With r2SCAN, we obtain for rhombohedral MnFe3Ag3O8 (R-3m) a calculated gap between filled and empty bands at the mesh's k-points, which can be wider than the band gap (0 if under 0.1 eV) of 0.65 eV. Calculations on Mn2Cr2Ta2O9 (C2/c) with PBE+U yield a calculated gap between filled and empty bands at the mesh's k-points, which can be wider than the band gap (0 if under 0.1 eV) of 1.77 eV. Calculations on monoclinic MnZnSrF7 (C2) with PBE+U yield a calculated gap between filled and empty bands at the mesh's k-points, which can be wider than the band gap (0 if under 0.1 eV) of 1.52 eV. With r2SCAN, we obtain for rhombohedral VPt3O4F3 (R3) a calculated gap between filled and empty bands at the mesh's k-points, which can be wider than the band gap (0 if under 0.1 eV) of 1.27 eV. With r2SCAN, we obtain for monoclinic OsFeLi4O6 (C2) a calculated gap between filled and empty bands at the mesh's k-points, which can be wider than the band gap (0 if under 0.1 eV) of 1.27 eV. Calculations on monoclinic Mn3P2O8 (P2_1/c) with PBE+U yield a calculated gap between filled and empty bands at the mesh's k-points, which can be wider than the band gap (0 if under 0.1 eV) of 3.29 eV. With PBE+U, we obtain for orthorhombic Fe4Y2Ba2O11 (Cmmm) a calculated gap between filled and empty bands at the mesh's k-points, which can be wider than the band gap (0 if under 0.1 eV) of 0.85 eV. With PBE+U, we obtain for monoclinic V3SrO8 (P2_1/m) a calculated gap between filled and empty bands at the mesh's k-points, which can be wider than the band gap (0 if under 0.1 eV) of 1.92 eV. Calculations on Cr13In6Ga7 (R-3m) with PBE yield a calculated gap between filled and empty bands at the mesh's k-points, which can be wider than the band gap (0 if under 0.1 eV) of 0.00 eV. With r2SCAN, we obtain for InCoO2 (P41212) a calculated gap between filled and empty bands at the mesh's k-points, which can be wider than the band gap (0 if under 0.1 eV) of 0.00 eV. Calculations on monoclinic Fe3NdB4O12 (C2) with PBE+U (remark: 4f levels left out) yield a calculated gap between filled and empty bands at the mesh's k-points, which can be wider than the band gap (0 if under 0.1 eV) of 2.44 eV. Calculations on orthorhombic VCdF5 (Cmcm) with PBE+U yield a calculated gap between filled and empty bands at the mesh's k-points, which can be wider than the band gap (0 if under 0.1 eV) of 2.19 eV. Calculations on rhombohedral AgFe6Ge4 (R-3m) with PBE yield a calculated gap between filled and empty bands at the mesh's k-points, which can be wider than the band gap (0 if under 0.1 eV) of 0.00 eV. With PBE, we obtain for BaMn9Ge4 (I4/mcm) a calculated gap between filled and empty bands at the mesh's k-points, which can be wider than the band gap (0 if under 0.1 eV) of 0.00 eV. Calculations on trigonal Al4NiCa5P5 (P3m1) with PBE yield a calculated gap between filled and empty bands at the mesh's k-points, which can be wider than the band gap (0 if under 0.1 eV) of 0.00 eV. With PBE, we obtain for hexagonal Mn9SmMg2 (P6_3/mmc) (remark: 4f levels left out) a calculated gap between filled and empty bands at the mesh's k-points, which can be wider than the band gap (0 if under 0.1 eV) of 0.00 eV. With PBE+U, we obtain for GdLa2Cd2As6 (C2/m) a calculated gap between filled and empty bands at the mesh's k-points, which can be wider than the band gap (0 if under 0.1 eV) of 0.00 eV. Calculations on tetragonal Ir2SmGdB8 (I4/mmm) with PBE+U (remark: 4f levels left out) yield a calculated gap between filled and empty bands at the mesh's k-points, which can be wider than the band gap (0 if under 0.1 eV) of 0.00 eV. With r2SCAN, we obtain for SrCo2V2O8 (R-3) a calculated gap between filled and empty bands at the mesh's k-points, which can be wider than the band gap (0 if under 0.1 eV) of 1.42 eV. With PBE, we obtain for orthorhombic Fe4V8Y (Fmmm) a calculated gap between filled and empty bands at the mesh's k-points, which can be wider than the band gap (0 if under 0.1 eV) of 0.00 eV. With PBE, we obtain for monoclinic ReV11B8 (P2/m) a calculated gap between filled and empty bands at the mesh's k-points, which can be wider than the band gap (0 if under 0.1 eV) of 0.00 eV. With PBE+U, we obtain for triclinic RhVCd3O6 (P-1) a calculated gap between filled and empty bands at the mesh's k-points, which can be wider than the band gap (0 if under 0.1 eV) of 0.00 eV. With PBE+U, we obtain for monoclinic RuMn2Co3O8 (C2/m) a calculated gap between filled and empty bands at the mesh's k-points, which can be wider than the band gap (0 if under 0.1 eV) of 0.00 eV. Calculations on monoclinic Pd2V3O9 (Cc) with r2SCAN yield a calculated gap between filled and empty bands at the mesh's k-points, which can be wider than the band gap (0 if under 0.1 eV) of 0.32 eV. With r2SCAN, we obtain for ZnBi2MnO6 (R3) a calculated gap between filled and empty bands at the mesh's k-points, which can be wider than the band gap (0 if under 0.1 eV) of 1.26 eV. With r2SCAN, we obtain for monoclinic Co2Na2SeO6 (C2/m) a calculated gap between filled and empty bands at the mesh's k-points, which can be wider than the band gap (0 if under 0.1 eV) of 0.00 eV. With r2SCAN, we obtain for orthorhombic FePtK3O4 (Cmcm) a calculated gap between filled and empty bands at the mesh's k-points, which can be wider than the band gap (0 if under 0.1 eV) of 1.16 eV. With PBE+U, we obtain for cubic Fe2Mg2OF6 (Fd-3m) a calculated gap between filled and empty bands at the mesh's k-points, which can be wider than the band gap (0 if under 0.1 eV) of 3.01 eV. Calculations on orthorhombic MnRbCs2O3 (P2_12_12_1) with r2SCAN yield a calculated gap between filled and empty bands at the mesh's k-points, which can be wider than the band gap (0 if under 0.1 eV) of 0.78 eV. Calculations on Sr4Cr2InO9 (Fmm2) with PBE+U yield a calculated gap between filled and empty bands at the mesh's k-points, which can be wider than the band gap (0 if under 0.1 eV) of 0.00 eV. With r2SCAN, we obtain for tetragonal V3Mg2CsO10 (P4/mmm) a calculated gap between filled and empty bands at the mesh's k-points, which can be wider than the band gap (0 if under 0.1 eV) of 0.00 eV. With PBE, we obtain for cubic Pd20MnTi2C6 (Fm-3m) a calculated gap between filled and empty bands at the mesh's k-points, which can be wider than the band gap (0 if under 0.1 eV) of 0.00 eV.